Simulation summary

crystal	symmetry	system	method	remark	formation enthalpy [eV/atom]	measured
Sn5GeS3Se3	-	2D slab	PBEsol	-	-0.34	-
HfZrN2	P4/mmm	-	LDA	doubtful: it includes the strain energy of another functional's geometry	-2.19	-
YNbO4	P21, no. 4	-	PBEsol	doubtful: it includes the strain energy of another functional's geometry	-3.19	-
Ca2TiGeN4	I-4, no. 82	-	LDA	-	-1.29	-
β-CuCl	-	-	PBE+D3(BJ)	doubtful: it includes the strain energy of another functional's geometry	-0.39	CuCl (nantokite, F-43m): formation enthalpy -137.2 kJ/mol, or -0.711 eV/atom (298 K)
Sc2GeSiO7	Cm	-	PBE	-	-2.83	-
SnPtSe4	P2/m, no. 10	-	r2SCAN+rVV10	-	-0.46	-
rhombohedral Bi2Se3	R-3m, no. 166	-	PBE+D3(BJ)	-	-0.40	formation enthalpy -0.3016 eV/atom (298.15 K)
ordered Ga0.5Al0.5P	Cm, no. 8	-	r2SCAN	-	-0.63	-
defect chalcopyrite ZnIn2Te4	-	-	PET-OMAD-S (machine-learned potential)	-	-0.32	-
marcasite-type RuAs2	Pnnm	-	PBEsol	-	-0.42	-
Si6C3Sn2Ge	Cm	-	MACE-MPA-0 (machine-learned potential)	-	0.34	-
ordered Sn0.5Ge0.5	R-3m, no. 166	-	PET-OMAD-S (machine-learned potential)	-	0.10	-
MgGe5O6	Pmm2	-	r2SCAN	doubtful: it includes the strain energy of another functional's geometry	-1.32	-
MnP-type PdGe	Pnma, no. 62	-	optB88-vdW	-	-0.34	-
VMo3Te2S6	Pm, no. 6	-	r2SCAN+D3(BJ)	-	-0.80	-
PtNiAl3	P3m1	-	PBEsol	doubtful: it includes the strain energy of another functional's geometry	-0.77	-
Sr2ZrTiO6	I4/m, no. 87	-	PBEsol	doubtful: it includes the strain energy of another functional's geometry	-3.30	-
Ge5Si	Imm2, no. 44	-	LDA	-	0.01	-
In3AlO6	R3	-	PBE+D3	-	-1.91	-
HfSn2S5Se	Cm, no. 8	-	PBE+D3(BJ)	-	-0.83	-
ordered InTe0.75S0.25	-	2D slab	MACE-MPA-0 (machine-learned potential)	-	-0.39	-
ordered Mg0.75Zn0.25O	Cmmm, no. 65	-	r2SCAN+rVV10	doubtful: it includes the strain energy of another functional's geometry	-2.72	-
Ti3Mo3Ga4	Amm2	-	PW91	doubtful: it includes the strain energy of another functional's geometry	-0.27	-